Computed values

[HSE06-D3(BJ)//r²SCAN+rVV10 with a CCSD(T) cluster correction] (101)-oriented alpha-cristobalite SiO₂ with a silanol number of 4.9 OH/nm2 (all single silanols), reaction O-AlMe2* + H2O2 → O-AlMe(OOH)* + CH4 (co-reactant's ligand exchange; following O-H* + AlMe3 → O-AlMe2* + CH4; the grafted Al is bonded to one O and one OH of the surface), periodic cell with a 1.63 nm² cross section (remark: not checked against measurements): binding energy of the reactant to the surface (negative if bound) = -0.78 eV, final-state energy with the by-product desorbed, referenced to the isolated reactants = -1.30 eV, energy of the adsorbed products relative to the separated reactants, prior to desorption = -1.08 eV